Calculated properties

gas-phase electron-impact dissociative ionization e + RuBr(CO)3 → Ru(CO)3⁺ + Br + 2e; ωB97M-V//ωB97X-D3(BJ) (remark: not checked against measurements); thermochemical threshold energy at 0 K: 10.27 eV
gas-phase dissociative ionization e⁻ + TaO(OMe)2 → TaO(OMe) + OCH3⁺ (rearranged) + 2 e⁻; CCSD(T)//ωB97X-D3(BJ) (remark: not checked against measurements); thermochemical threshold energy at 0 K: 12.10 eV
the gas-phase dissociative ionization e⁻ + Hf(OMe)4(OH2) → Hf(OMe)4⁺ + H2O + 2 e⁻; PBE0-D3(BJ)//ωB97X-D3(BJ) (remark: not checked against measurements); thermochemical threshold energy at 0 K: 9.31 eV
gas-phase dissociative ionization e⁻ + AuMe2 → AuMe⁺ + CH3 + 2 e⁻; r²SCAN-D4//ωB97X-D3(BJ) (remark: not checked against measurements); thermochemical threshold energy at 0 K: 10.61 eV
gas-phase dissociative ionization e⁻ + ZnMe(Me-amd) → ZnMe⁺ + Me-amd + 2 e⁻, Me-amd: N,N'-dimethylacetamidinato; B2GP-PLYP-D3(BJ)//ωB97X-D3(BJ) (remark: not checked against measurements); thermochemical threshold energy at 0 K: 11.01 eV
gas-phase dissociative ionization e⁻ + BH(OMe)2 → BH(OMe) + OCH3⁺ (rearranged) + 2 e⁻; r²SCAN-D4//ωB97X-D3(BJ) (remark: not checked against measurements); thermochemical threshold energy at 0 K: 12.91 eV
gas-phase dissociative ionization e⁻ + MoCp(NO) → MoCp⁺ + NO + 2 e⁻; r²SCAN-D4//ωB97X-D3(BJ) (remark: not checked against measurements; a ground state's spin is unsure); thermochemical threshold energy at 0 K: 9.70 eV
gas-phase DEA reaction YOCl + e⁻ → YO⁻ + Cl; ωB97M-V//ωB97X-D3(BJ) (remark: not checked against measurements); thermochemical threshold energy at 0 K: 3.47 eV
gas-phase dissociative electron attachment e⁻ + Ta(OEt)2 → Ta(OEt) + OEt⁻; ωB97M-V//ωB97X-D3(BJ) (remark: not checked against measurements; a ground state's spin is unsure); thermochemical threshold energy at 0 K: 3.84 eV
gas-phase dissociative ionization e⁻ + SnH(OMe)2 → Sn(OMe)2 + H⁺ + 2 e⁻; PBE0-D3(BJ)//ωB97X-D3(BJ) (remark: not checked against measurements); thermochemical threshold energy at 0 K: 14.56 eV
gas-phase DEA reaction MoOF + e⁻ → MoO⁻ + F; ωB97M-V//ωB97X-D3(BJ) (remark: not checked against measurements; a ground state's spin is unsure); thermochemical threshold energy at 0 K: 4.83 eV
gas-phase dissociative ionization e⁻ + WCp(CO)2 → W(CO)2⁺ + Cp + 2 e⁻; r²SCAN-D4//ωB97X-D3(BJ) (remark: not checked against measurements; a ground state's spin is unsure); thermochemical threshold energy at 0 K: 12.13 eV